First-principles data

NiAs-type MnSb [P63/mmc] / r2SCAN / largest atomic moment: 3.88 μB / magnetisation: 1.00 T / size of the spin polarisation at Fermi level: 4 % / lead of parallel spins over the best other order: 80 meV per magnetic atom; vs expt.: ordered moment 3.3 μB (NiAs type, powder, for Mn, 293 K, magnetic form factor extrapolated to zero scattering vector, neutron diffraction), saturation magnetisation 0.89 T (293 K)
nickel(III) oxide hydroxide (NiO(OH)) [Cm, no. 8] / r2SCAN+U+rVV10 / largest atomic moment: 1.00 μB / magnetisation: 0.36 T / lead of parallel spins over the best other order: 3 meV per magnetic atom